{"formula": "MoO2Cl adsorbed on the Si-terminated Mo3Si(110) surface precovered with 17.7 Si atoms/nm²", "case": "1.35 nm² cell", "xc": "rev-vdW-DF2", "remark": "the search may have missed a lower arrangement of the layer", "minimum adsorbate–surface Mo–Si distance [angstrom]": 2.51, "minimum adsorbate–surface O–Si distance [angstrom]": 1.62, "internal Mo-Cl bond length of the adsorbate [angstrom]": 2.30, "longest Mo-O bond length in the adsorbate [angstrom]": 2.42}